DFT results

We ran a collision-limit estimate on CCSD(T)//PBE0-D3(BJ) on the gas-phase reaction PMe2(vinyl) → PMe2 + vinyl (remark: not checked against measurements) and found that its maximum possible log10 k∞ at 200 °C, k∞ in s⁻¹ is -18.7, its maximum possible log10 k∞ at 300 °C, k∞ in s⁻¹ is -12.1 and its maximum possible log10 k∞ at 400 °C, k∞ in s⁻¹ is -7.5.